Calculated properties

Within LDA, the (100) facet of ε-Au<sub>3</sub>In (4.7 Å slab) is found to have an average DOS within approximately ±0.2 eV of the Fermi level of 0.382 states/eV per atom. ThSb<sub>2</sub> (space group P4/nmm) was studied in rev-vdW-DF2, where its average DOS within approximately ±0.2 eV of the Fermi level equals 0.423 states/eV per atom. The (010) facet of TiMo (space group Cmmm) (7.0 Å slab) was studied in r2SCAN+SOC, where its average DOS within approximately ±0.2 eV of the Fermi level equals 1.165 states/eV per atom. Within PBEsol, NiCu2Al3 (space group P-3m1) is found to have an average DOS within approximately ±0.2 eV of the Fermi level of 0.207 states/eV per atom, a modulus of rigidity (Hill average) of 58.17 GPa, an isotropic Young's modulus in the Voigt–Reuss–Hill (VRH) scheme of 153.8 GPa, a stiffness matrix element C11 of 259.2 GPa, a stiffness matrix element C12 of 100.9 GPa and a stiffness matrix element C13 of 71.54 GPa.